Calculated properties

crystal, symmetry, case, theory, remark, specific surface energy [J/m2]
trigonal Al2AsSb, No. 156, "(11-20)-oriented surface, 10.4 Å film", PBEsol, -, 0.56
tetragonal silver gallium sulfide, -, "(110)-oriented surface, 4.0 Å film", LDA, doubtful: it includes the strain energy of another functional's geometry, 0.49